## SeTe in C2/m, #12, -2% (001) biaxial strain
optPBE-vdW results
density of states within about 0.2 eV of the Fermi energy: 0.298 states/eV per atom
average band velocity magnitude at E_F: 7.559 10⁵ m/s
E(ε) − E(0): 4.516 meV per atom
half-trace of the in-plane stress tensor (compression negative): -1.158 GPa

## V2CrIr2CuGa2 in P-4m2, #115
v2-sregTM results
density of states within about 0.2 eV of the Fermi energy: 0.470 states/eV per atom

## Sc2S in P63mc, #186
PBEsol results
density of states within about 0.2 eV of the Fermi energy: 0.881 states/eV per atom

## silicon monotelluride in Imma, #74
rev-vdW-DF2 results
density of states within about 0.2 eV of the Fermi energy: 0.180 states/eV per atom
average band velocity magnitude at E_F: 3.628 10⁵ m/s

## PtPd3Ni4 in I4/mmm, #139, +3% (001) biaxial strain
PBEsol results
density of states within about 0.2 eV of the Fermi energy: 1.598 states/eV per atom
DOS spin polarization near E_F: -65.35 %
largest local spin magnetic moment μ_spin: 0.749 μB
E(ε) − E(0): 12.75 meV per atom
half-trace of the in-plane stress tensor (compression negative): 4.715 GPa

## Ba3Pd2Cd2 in Immm, #71
r2SCAN results
density of states within about 0.2 eV of the Fermi energy: 0.534 states/eV per atom

## Pt2CuAgGa4 in Pm, #6
vdW-DF2 results
density of states within about 0.2 eV of the Fermi energy: 0.290 states/eV per atom

## CaNbO3 in Pm-3m, #221, in the unit cell of CaVO3
optB88-vdW results
density of states within about 0.2 eV of the Fermi energy: 0.198 states/eV per atom

## Cu8Ge in I4/mmm, #139
OFR2 results
density of states within about 0.2 eV of the Fermi energy: 0.270 states/eV per atom

## Heusler MnFe2Si
LDA results
density of states within about 0.2 eV of the Fermi energy: 1.009 states/eV per atom
average band velocity magnitude at E_F: 1.377 10⁵ m/s
DOS spin polarization near E_F: 95.51 %
largest local spin magnetic moment μ_spin: 2.319 μB
E_MCA (positive: easy axis, negative: easy plane): 0.000 meV per atom
K_MCA (> 0 for an easy axis): 0.000 MJ/m³

## ordered Sn0.5Ge0.5Te2, 2D sheet
LDA results
remark: doubtful
density of states within about 0.2 eV of the Fermi energy: 0.605 states/eV per atom

## In3LaAs2 in P-3m1, #164, in the unit cell of Li3LaAs2
r2SCAN results
density of states within about 0.2 eV of the Fermi energy: 0.523 states/eV per atom